Computed values

## kagome Fe3Sn2 (space group R-3m)
r2SCAN+DMFT at 600 K with a fixed double counting, paramagnetic, with an assumed rate for phonons results
electrical resistivity at 600 K from dynamical mean-field theory: 191 uOhm cm

## CoPt₂ (space group Cmcm, no. 63), double counting: fixed, bands: r2scan, kelvin: 600
r2SCAN+DMFT at 600 K with a fixed double counting, paramagnetic, with an assumed rate for phonons results
electrical resistivity at 600 K from dynamical mean-field theory: 42 uOhm cm

## CoCrGa₂ (space group P2₁/c, no. 14), double counting: fixed, bands: r2scan, kelvin: 600
r2SCAN+DMFT at 600 K with a fixed double counting, paramagnetic, with an assumed rate for phonons results
electrical resistivity at 600 K from dynamical mean-field theory: 168 uOhm cm
DFT+DMFT thermopower S(600 K): -4 μV/K

## Co₄LaNaP₄ (space group P4/mmm, no. 123)
r2SCAN+DMFT at 600 K with a fixed double counting, paramagnetic, with an assumed rate for phonons results
remark: with mostly assumed scattering
electrical resistivity at 600 K from dynamical mean-field theory: 57 uOhm cm
DFT+DMFT thermopower S(600 K): -4 μV/K

## AlNiO₂ (space group C2/m, no. 12), double counting: following, bands: r2scan, kelvin: 600
r2SCAN+DMFT at 600 K, paramagnetic, with an assumed rate for phonons results
electrical resistivity at 600 K from dynamical mean-field theory: 222 uOhm cm

## Nb2Co3Sn2 (space group R3m), double counting: fixed, bands: r2scan, kelvin: 600
r2SCAN+DMFT at 600 K with a fixed double counting, paramagnetic, with an assumed rate for phonons results
electrical resistivity at 600 K from dynamical mean-field theory: 297 uOhm cm

## Fe3Te (space group P4/nmm), double counting: fixed, bands: r2scan, kelvin: 600
r2SCAN+DMFT at 600 K with a fixed double counting, paramagnetic, with an assumed rate for phonons results
electrical resistivity at 600 K from dynamical mean-field theory: 212 uOhm cm
DMFT thermopower in the paramagnetic state at 600 K: -3 μV/K

## Co₂Cr₂Ga₇Rh₂ (space group R-3m, no. 166), double counting: fixed, bands: r2scan, kelvin: 600
r2SCAN+DMFT at 600 K with a fixed double counting, paramagnetic, with an assumed rate for phonons results
electrical resistivity at 600 K from dynamical mean-field theory: 143 uOhm cm
DFT+DMFT thermopower S(600 K): 17 μV/K

## Fe₃GeMg₂N₈Si₂ (space group P1, no. 1)
r2SCAN+DMFT at 600 K with a fixed double counting, paramagnetic, with an assumed rate for phonons results
electrical resistivity at 600 K from dynamical mean-field theory: 2452 uOhm cm
DMFT thermopower in the paramagnetic state at 600 K: -20 μV/K

## Gd₂MnN₂ (space group I4/mmm, no. 139), double counting: following, bands: r2scan, kelvin: 600
r2SCAN+DMFT at 600 K, paramagnetic, with an assumed rate for phonons results
electrical resistivity at 600 K from dynamical mean-field theory: 171 uOhm cm
DFT+DMFT thermopower S(600 K): 18 μV/K

## Fe3GaTe2 (space group P63/mmc), double counting: fixed, bands: r2scan, kelvin: 600
r2SCAN+DMFT at 600 K with a fixed double counting, paramagnetic, with an assumed rate for phonons results
electrical resistivity at 600 K from dynamical mean-field theory: 297 uOhm cm
DMFT thermopower in the paramagnetic state at 600 K: -14 μV/K

## cubic perovskite barium ruthenate (space group Pm-3m, no. 221), double counting: following, bands: r2scan, kelvin: 600
r2SCAN+DMFT at 600 K, paramagnetic, with an assumed rate for phonons results
electrical resistivity at 600 K from dynamical mean-field theory: 154 uOhm cm

## CoFe₃Hf₂ (space group P6₃/mmc, no. 194), double counting: fixed, bands: r2scan, kelvin: 600
r2SCAN+DMFT at 600 K with a fixed double counting, paramagnetic, with an assumed rate for phonons results
electrical resistivity at 600 K from dynamical mean-field theory: 124 uOhm cm

## Fe₃N (triiron nitride) (space group C222₁, no. 20), double counting: fixed, bands: r2scan, kelvin: 600
r2SCAN+DMFT at 600 K with a fixed double counting, paramagnetic, with an assumed rate for phonons results
electrical resistivity at 600 K from dynamical mean-field theory: 105 uOhm cm

## Mn₂Pd₉Sc (space group P4/mmm, no. 123)
r2SCAN+DMFT at 600 K with a fixed double counting, paramagnetic, with an assumed rate for phonons results
electrical resistivity at 600 K from dynamical mean-field theory: 71 uOhm cm

## FeGeMg (space group P4/nmm, no. 129), double counting: fixed, bands: r2scan, kelvin: 600
r2SCAN+DMFT at 600 K with a fixed double counting, paramagnetic, with an assumed rate for phonons results
electrical resistivity at 600 K from dynamical mean-field theory: 258 uOhm cm

## η-Mn3N2 (space group I4/mmm)
r2SCAN+DMFT at 600 K, paramagnetic, with an assumed rate for phonons results
electrical resistivity at 600 K from dynamical mean-field theory: 219 uOhm cm
DFT+DMFT thermopower S(600 K): -14 μV/K

## CCr₆Ge₄Ho (space group R-3m, no. 166), double counting: fixed, bands: r2scan, kelvin: 600
r2SCAN+DMFT at 600 K with a fixed double counting, paramagnetic, with an assumed rate for phonons results
electrical resistivity at 600 K from dynamical mean-field theory: 128 uOhm cm

## Co₇Pt (space group Fm-3m, no. 225)
r2SCAN+DMFT at 600 K with a fixed double counting, paramagnetic, with an assumed rate for phonons results
remark: with mostly assumed scattering
electrical resistivity at 600 K from dynamical mean-field theory: 21 uOhm cm

## Pd₂V (space group Immm, no. 71), double counting: fixed, bands: r2scan, kelvin: 600
r2SCAN+DMFT at 600 K with a fixed double counting, paramagnetic, with an assumed rate for phonons results
remark: with mostly assumed scattering
electrical resistivity at 600 K from dynamical mean-field theory: 32 uOhm cm
DFT+DMFT thermopower S(600 K): -2 μV/K